Task: estimate the HSE06 result for LaB3O6 in P21/c.
Answer: calculated band gap 6.93 eV

Task: estimate the HSE06 result for BaZn3Sn4O12 in #204.
Answer: calculated band gap 2.96 eV

Q: What does r2SCAN+rVV10 give for K4SmHo3Se8 in R-3m (remark: 4f levels left out)?
A: The calculated band gap is 2.22 eV.

Q: What does HSE06 give for Ca3Co2Si4O14 in #15?
A: The calculated band gap is 2.86 eV.